DFT results

At the RPBE-D3//r2SCAN+rVV10 level, TiI4 adsorbed on the α-cristobalite SiO2 (101) surface with 2.4 OSiMe3 nm⁻² and 2.4 OH nm⁻² (0.61 intact molecules per nm²) (remark: not checked against measurements; distant slab atoms move, so it may depend on the cell's size; one of several forms of this termination) shows an adsorption energy (negative if bound) of -0.56 eV. At the ωB97M-V/SMD//B3LYP-D4 with no outer waters level, [Co(H2O)6]²⁺ + C3H4N2 ⇌ [Co(C3H4N2)(H2O)5]²⁺ + H2O in water (ligand, in any protonation state: imidazole) (remark: this method missed its lab check; the method's mean absolute error on like measurements is 8.1 log units) shows a log10 of the binding constant at 25 °C of 3.7 and a standard Gibbs energy of reaction at 25 °C of -21.0 kJ/mol. According to r2SCAN + Landauer transport, the junction of (001)-oriented rock-salt TiC with (111)-oriented face-centered cubic rhodium (written bottom/top, 10:15 surface unit cells matched, mismatch strain up to 1%, each crystal twisted by 4° from the previous one (close-packed rows)) (remark: this method missed its lab check on sharp joins of pure metals; an idealized interface; it has moments that may be an artifact) has a specific resistance of 3.50 fΩ m², a mean electron reflection probability (incident from the lower TiC) of 38.9 %, a mean electron reflection probability (incident from the upper Rh) of 91.6 % and a Landauer conductance per area of 0.1863 ×10¹⁵ S/m². At the CCSD(T)//PBE0-D3(BJ) level, the gas-phase reaction Ge(OEt)2 → Ge(OH)(OEt) + C2H4 (remark: not checked against measurements) shows a reaction enthalpy at 298 K of 51.4 kJ/mol. According to PBEsol on r2SCAN geometries, the γ-line for a rigid shift of 1/3[2-1-10] on the (0001) plane of SiC (P63mc, #186) (4H polytype, shuffle set, free-hole concentration 10×10²⁰ cm⁻³) (remark: not checked against measurements) has a unstable stacking fault energy (relaxed only along the normal) of 3806 mJ/m². According to transition-state theory on rev-vdW-DF2//r2SCAN+rVV10, the reaction O-H* + Ru(tmm)(CO)3 → O-Ru(CO)3(tmm·H)* (Ru(tmm)(CO)3 = tricarbonyl(trimethylenemethane)ruthenium) at a full inhibitor layer of (dimethylamino)trimethylsilane (bound by SiMe3(NMe2) + H* → SiC3H9* + C2H7N; 3.4 per nm²), less one molecule per cell, on amorphous InGaZnO4 with 6.9×10¹⁴ OH/cm² (A = 1.16 nm², P = 10 Pa) (remark: not checked against measurements; from a constrained structure, not a true saddle; one patch of a glass that a learned potential made; the product can fall back, so it assumes a further step that takes 1 s; the slab has a lower form; the true top may be higher; with estimated vibrations) has a log10 of the net rate per site in s⁻¹, ignoring competing reactions (150 °C) of -32.4, a log10 of the net rate per site in s⁻¹, ignoring competing reactions (250 °C) of -28.8 and a log10 of the net rate per site in s⁻¹, ignoring competing reactions (350 °C) of -26.4. At the r2SCAN+rVV10 level, WF6/β-Si3N4(0001) with 6.0 OH and 6.0 NH per nm² (0.67 intact molecules per nm²) (remark: not checked against measurements; the surface is metastable, as it has a lower form; a bond of the surface opens) shows an adsorption energy (negative if bound) of -0.71 eV. At the rev-vdW-DF2 level, the dissociation of adsorbed SiH3N(CH3)2 into adsorbed N(CH3)2 and SiH3 on the Si-terminated CoSi2(111) surface (remark: not checked against measurements) shows a reaction energy (each species adsorbed separately) of -0.55 eV. According to r2SCAN+rVV10, H2O2 on pristine rutile-type TiO2(110) (0.87 intact molecules per nm²) has a net Bader charge on the adsorbate of 0.04 e and a vacuum level shift on adsorption of -0.41 eV. At the transition-state theory on rev-vdW-DF2//r2SCAN+rVV10 level, the reaction SbH3(g) → SbH2* + H* (dissociative adsorption) at two bonded surface atoms (bare Si and bare Si) on Si(110) with H termination away from the reaction site (periodic surface cell, 1.25 nm²) (remark: r2SCAN+rVV10 missed its lab check on barriers) shows a log10 of the rate constant of crossing the barrier in s⁻¹ (from the adsorbed state, 800 °C) of 11.6 and a log10 of the rate constant of crossing the barrier in s⁻¹ (from the adsorbed state, 1000 °C) of 11.7. According to r2SCAN, an O atom (bonded to 4 In at 2.11 to 2.32 Å) in a-In–Ga–Zn–O with cation ratio In:Ga:Zn = 2:1:1 (quenched sample no. 4, free of defects) (remark: such values missed their lab check; a learned potential made the glass) has a quadrupole coupling C_Q of ¹⁷O of 3.95 MHz and a field-gradient asymmetry η of 0.28. According to ωB97M-V//ωB97X-D3(BJ), the gas-phase dissociative electron attachment e⁻ + Hhfac → CF3CCHC(O)CF3 + OH⁻ (parent molecule: hexafluoroacetylacetone (enol)) (remark: not checked against measurements) has a thermochemical threshold energy at 0 K of 3.53 eV. At the r2SCAN+rVV10 level, CH4 on hydroxylated h-La2O3(0001) (10.0 OH/nm²) (0.83 intact molecules per nm²) (remark: not checked against measurements; one of several forms of this termination; the surface is metastable, as it has a lower form) shows an adsorption energy (negative if bound) of -0.23 eV. According to HSE06 on r2SCAN+rVV10 geometries, Cr-doped zinc-blende AlN (41.7% of cations replaced) (no applied stress, one SQS realization with cell contents Al28Cr20N48) (remark: this method missed its lab check; an electronic state is unsure; a structure has almost no gap, so the k-mesh may be too coarse) has a computed band gap (counting any defect levels) of 0.00 eV. At the optB88-vdW//rev-vdW-DF2 level, CH3CHCH3 adsorbed on Si-terminated TiSi2(111) (Strukturbericht C54) (remark: the same calculation in rev-vdW-DF2 missed its lab check) shows a formation energy (against CH4(g) and H2(g)) of 1.40 eV. According to ωB97M-V/SMD//B3LYP-D4, the aqueous cleavage of the Si-H bond of Si(OSiH3)3-H (a cluster model of silicon's native oxide) by OH⁻ with N(CH3)4⁺ (1 M pre-complexed etchant, +3 explicit H2O, associative route) (remark: this method missed its lab check) has a Gibbs energy of the reactant complex relative to the separated reactants (25 °C) of 33.9 kJ/mol, a Gibbs energy of the first transition state relative to the separated reactants (Si-O forms, 25 °C) of 43.9 kJ/mol, a Gibbs energy of the first intermediate relative to the separated reactants (adduct, 25 °C) of -8.0 kJ/mol, a Gibbs energy of the second transition state relative to the separated reactants (Si-H breaks, 25 °C) of 40.5 kJ/mol, a Gibbs energy of the second intermediate relative to the separated reactants (with the bond broken and a new group on the center, 25 °C) of 12.9 kJ/mol and a Gibbs energy of the third transition state relative to the separated reactants (H transfer, 25 °C) of 29.9 kJ/mol. At the CCSD(T)//ωB97X-D3(BJ) level, the gas-phase dissociative ionization e⁻ + TaCl2(NMe2) → TaCl2 + NMe2⁺ + 2 e⁻ (remark: not checked against measurements; a ground state's spin is unsure; the ion is taken intact, though it has a lower isomer) shows a thermochemical threshold energy at 0 K of 13.03 eV. At the r2SCAN level, an In atom (neighbours O at 2.14, 2.15, 2.26 and 2.26 Å; H at 2.23 Å; nearest metal Zn at 3.02 Å; 1.71 Å from the defect) with the most spin in its sphere at an O vacancy holding one H (charge 0; as H on metal; the missing O was bonded to 2 In, 1 Ga and 1 Zn; nearest metals In at 1.7 Å, Zn at 1.9 Å, Ga at 2.5 Å, In at 2.7 Å and Zn at 3.9 Å) in a-In–Ga–Zn–O with cation ratio In:Ga:Zn = 1:2:1 (remark: not checked against measurements; a learned potential made the glass; this method's Ga and In couplings were 30 to 70% too small in two measured radicals; the isotropic part lacks core polarization; this form is never the stable one in HSE06) shows an isotropic ¹¹⁵In hyperfine coupling of 2946 MHz, a principal ¹¹⁵In hyperfine value (smallest in size) of 2881 MHz, a principal ¹¹⁵In hyperfine value (middle in size) of 2885 MHz and a principal ¹¹⁵In hyperfine value (largest in size) of 3072 MHz. At the r2SCAN ΔSCF level, an O atom (neighbours In at 2.11 Å (which has 5 O), In at 2.23 Å (4 O), In at 2.25 Å (5 O), In at 2.34 Å (5 O); 2.09 Å from the defect) at an O vacancy (charge +2; the missing O was bonded to 4 In; nearest metals In at 2.1 Å, In at 2.3 Å, In at 2.7 Å, In at 2.9 Å and In at 3.2 Å) in a-In–Ga–Zn–O with cation ratio In:Ga:Zn = 10:1:1 (remark: not checked against measurements; a learned potential made the glass; without the cell's charged background, about 0.2 eV higher per unit of positive charge) shows a core-level O 1s binding-energy shift (relative to its element's mean in the defect-free film) of 0.63 eV. According to transition-state theory on r2SCAN+rVV10 (no better than guessing on published processes), the initial uptake of (benzene)(1,3-cyclohexadiene)ruthenium after the inhibitor bis(dimethylamino)dimethylsilane (100 Pa; a layer with a one-molecule gap in each cell wherever it stays) on clean TiN(100) versus amorphous SiO2 with a surface OH density of 4.1 per nm² (P_prec = 10 Pa) (remark: this method missed its lab check on sticking probabilities; first steps on ideal surfaces, not a film's selectivity; one patch of a glass that a learned potential made; the slab has a lower form; this approach missed its lab check on selectivity; uptake on SiO2 is rough; uptake on TiN(100) is rough) has a log10 of the uptake rate on TiN(100) over that on SiO2 (150 °C) of 18.3 and a log10 of the uptake rate on TiN(100) over that on SiO2 (250 °C) of 15.5. According to TASK on r2SCAN geometries, F-43m InAs containing 5.6×10²⁰ cm⁻³ of Sn_In defects (3.12% of In sites) (ordered neutral dopants, r2SCAN+rVV10 lattice parameters of the pristine host, spin-orbit coupling neglected) (remark: the same calculation in HSE06 missed its lab check; the Fermi level is uncertain; the sampled k-points may miss some valleys) has a Fermi level above the valence band edge of 1.817 eV and a rise of the absorption edge of 1.288 eV. According to PBEsol, rocksalt MgO with 1 Mg replaced by Be in a supercell of 16 formula units ((111) film at -1% biaxial strain, space group Cm, pseudocubic axes a ≤ b ≤ c, single domain at 0 K and fixed strain) (remark: not checked against measurements; r2SCAN+rVV10 missed a lab check of how strain shifts anatase's soft mode; r2SCAN+rVV10 misses the rise in permittivity seen in real (Be,Mg)O films) has a polarization induced by 1 MV/cm (normal to the film, in the softer sense) of 0.87 μC/cm² and an energy density stored at 1 MV/cm (normal to the film, in the softer sense) of 0.44 J/cm³. At the rev-vdW-DF2 level, N2 adsorbed on Si-terminated tetragonal MoSi2(112) precovered with 16.9 Si per nm² (1.24 nm² cell) (remark: this method missed its lab check on clean surfaces; the surface itself rearranges; the layer rearranges into a lower form than its reference; the layer has a lower arrangement that the search missed) shows an adsorption energy (negative if bound) of -0.14 eV and a change in adsorption energy from the clean surface (positive if weaker) of -0.02 eV. At the ωB97M-V//r2SCAN+rVV10 level, the reaction Al* + 3 F* + 3 HI(g) → AlI3(g) + 3 HF(g) at the added Al atom (originally bonded to 5 F) on α-AlF3(01-12) with one added AlF3 unit (1.92 nm² cell) (remark: r2SCAN+rVV10 missed its lab check on which materials etch) shows an overall reaction energy per atom removed of 4.28 eV.